Computed values

At the HISS level, BeZn2Te3 [P3m1] (at 1 GPa) shows a theoretical band gap of 2.9 eV.
According to rVV10, In2GaAl2N5 [R3m] has a theoretical band gap of 0.7 eV.
According to DFT-HSE06, FeRhCoSi [F-43m] ([001] axis strained uniaxially by -2%) has a theoretical band gap of 0.0 eV.
According to HSEsol, Pb4SiGe3 [R3m] has a theoretical band gap of 0.0 eV.
At the DFT-PBEsol level, CoMo3 [Immm] ([001] axis strained uniaxially by -0.5%) shows a theoretical band gap of 0.0 eV.
According to WC, Au3AlGa2O6 [C2/m] has a theoretical band gap of 0.2 eV.
According to HISS, HgBe2ZnS2Se2 [Cmm2] has a theoretical band gap of 2.8 eV.
At the HSE03 level, In2SiS [R-3m] shows a theoretical band gap of 0.0 eV.
According to DFT-HSE06, AlBP2 [P3m1] has a theoretical band gap of 1.2 eV.
At the evGW0@r2SCAN level, WTeO6 [R-3] shows a theoretical band gap of 3.8 eV.
According to r2SCAN+rVV10, PtAsS [Pmn2_1] has a theoretical band gap of 0.0 eV.
At the MVS level, Mg3ZnO4 [P-6m2] ([11-20] axis strained uniaxially by +2%) shows a theoretical band gap of 3.3 eV.
At the GLLB-SC level, TiSi2C3 [P63mc] (+3% uniaxial strain along [0001], other dimensions held) shows a theoretical band gap of 1.7 eV.
At the GW (G0W0 from PBEsol) level, Rh3Co [Pm-3m] shows a theoretical band gap of 0.0 eV.
At the DFT-r2SCAN level, MgAs2O6 [P-31m] (-2.4% axial strain along [11-20] at fixed cross-section) shows a theoretical band gap of 4.4 eV.
According to LDA (VWN), Sr2AuBi [Fm-3m] (on the lattice of Sr2AuSb) has a theoretical band gap of 0.4 eV.